First-principles data

| Formula | Space group | Theory | Volume [Å³ per atom] |
|---|---|---|---|
| Cs4IrSn8Sb | I4mm, tetragonal | r2SCAN+rVV10 | 43.6 |
| Ca2ScRu2 | I4/mmm | r2SCAN meta-GGA | 22.1 |
| Ni2Ga2Ge | P3m1, trigonal | r2SCAN meta-GGA | 13.7 |
| Ta4RePt2 | I4/mmm, tetragonal | GGA-PBEsol | 16.5 |